Simulation summary

## hafnium oxide HfO2 (Pca2_1), magnesium–tantalum defect pair (Mg(Hf)–Ta(Hf)), charge 0, spin 1/2, about C1 symmetry, nucleus: Ta with 7 O at 1.86 to 2.22 Å, part of the defect, 3.49 Å from the atom with the most spin
hybrid DFT (HSE06) results
remark: transition-metal guests' couplings missed their lab check; this charge is never the stable one; the electron may be partly the host's own; the isotropic part lacks core polarization; in a test radical the isotropic part was over 25% off the all-electron value
dipolar hyperfine coupling constant of ¹⁸¹Ta (T in A∥ = a_iso + 2T): 0.10 MHz